First-principles data

Within HSE06, tetragonal MoCuAl2 (P4/mmm) is found to have a K0 of 157 GPa.
The (001) surface of Ti6C2N (P42/mnm) (9.2 Å film) was studied in PET-OMAD-S (machine-learned potential), where its surface energy per unit area equals 3.06 J m⁻².
Within GGA-PBEsol, the trigonal Hf2Zr3N4(10-11) surface (P-3m1) (8.2 Å thick layer) is found to have a workfunction of 3.49 eV.
Within r²SCAN, neutral O at an interstitial site in hexagonal Ta4Rh3 (P6/mmm) (28-atom supercell) (remark: doubtful: the average over energy may be far from the value at the Fermi level itself, and can even change the other way) is found to have a mean density of states in a window of roughly ±0.4 eV centred on EF of 0.637 states/eV per atom.
Within r2SCAN-L, tetragonal LaTa2Ge2C (P4/mmm) is found to have a mean density of states in a window of roughly ±0.4 eV centred on EF of 0.545 states/eV per atom.
Within LDA, the monoclinic PbSn4Se5(100) surface (C2/m) (12.2 Å thick layer) (remark: doubtful: it includes the strain energy of another functional's geometry) is found to have a surface energy per unit area of 0.47 J m⁻².
Within r2SCAN+rVV10, tetragonal TaNi4Al5 (P4/mmm) is found to have a mean density of states in a window of roughly ±0.2 eV centred on EF of 0.371 states/eV per atom.
Within LDA, the (010) surface of GaAlN2 (Pna21) (15.7 Å film) (remark: doubtful: it includes the strain energy of another functional's geometry) is found to have a surface energy per unit area of 2.37 J m⁻².
When bulk LiI (rock salt, Fm-3m) is measured, the band gap is 6.1 eV (mostly low-temperature values). Within HSE06, the rock-salt LiI(110) surface (6.3 Å thick layer) is found to have a calculated band gap Eg of 4.15 eV.
Within LDA, the tetragonal Mg2ZrTi(110) surface (P4mm) (8.4 Å thick layer) is found to have a calculated band gap Eg of 0.00 eV.
TiVO4 (P21/m) was studied in HISS, where its calculated band gap Eg equals 4.02 eV.
Within r²SCAN, a neutral Ca vacancy (site 3 of 3) in tetragonal BaCa6Mg2 (P4/mmm) (36-atom supercell) is found to have a mean radial displacement of the defect's first coordination shell (positive outward) of -0.032 Å and a largest atomic shift in the host crystal of 0.160 Å.
the tetragonal Sc2CoAl4Ge2(100) surface (I4/mmm) (6.0 Å thick layer) was studied in HISS (remark: doubtful: it includes the strain energy of another functional's geometry), where its surface energy per unit area equals 1.60 J m⁻².
Within r²SCAN, a (010) film of La2AgSi (about 9 Å thick (on the ordered crystal's own axes)) is found to have a workfunction of 2.83 eV.
Within BEEF-vdW, the (001) surface of K2TlVSe4 (I-42m) (19.1 Å film) is found to have a calculated Eg^dir of 0.921 eV.
A (100) film of Pt4Ni4Ga (about 8 Å thick (on the ordered crystal's own axes)) was studied in GGA-PBEsol, where its mean density of states in a window of roughly ±0.2 eV centred on EF equals 1.385 states/eV per atom, its spin polarization near EF equals -44.58 % and its largest on-site spin moment equals 0.601 μ_B.
Ga on the In site in double perovskite Ba2InSbO6 (substituted fraction x = 1/4) was studied in r2SCANh, where its calculated widest band gap in the vicinity of the Fermi level equals 2.247 eV and its calculated E_LUMO − E_HOMO equals 2.247 eV.
Within r²SCAN, SrMg5In2 (Immm) is found to have an E_f of -0.22 eV per atom.
Within r2SCAN+D3(BJ), a neutral Se interstitial in Bi3Sb3Se2Te7 (P1) (30-atom cell, from the pure elements) is found to have a defect formation energy of 0.95 eV.
the monoclinic Cs2Li3Br5(010) surface (C2/m) (8.7 Å thick layer) was studied in HSE06, where its electron affinity (EA) equals 1.49 eV.
the orthorhombic Mn3Pt2Ni5(110) surface (Pmmm) (6.3 Å thick layer) was studied in r²SCAN, where its ⟨dNN⟩ equals 2.496 Å, its vertical distance between the film's topmost and bottommost nuclei equals 4.382 Å and its shortest nearest-neighbor distance equals 2.420 Å.
Al on the Ga site in monoclinic Pt4Zn3Ga (C2/m) (substituted fraction x = 1/4) was studied in MACE-MPA-0 (machine-learned potential), where its substitution energy E_sub equals -0.87 eV.
the hexagonal Ti2Mn3Si(10-10) surface (P6_3/mmc) (4.1 Å thick layer) was studied in GGA-PBEsol, where its calculated band gap Eg equals 0.00 eV.
Within BEEF-vdW, monoclinic CsKAcBiTe4 (P2/m) is found to have a directionally averaged hole effective mass (harmonic mean) of 0.580 mₑ, a G_Hill of 12.62 GPa, a VRH Young's modulus of 32.05 GPa, a maximum phonon frequency at Γ (simulation cell) of 120.6 cm⁻¹, a Poisson's ratio (Hill) of 0.270 and a longitudinal acoustic velocity (polycrystalline average) of 2.754 km s⁻¹.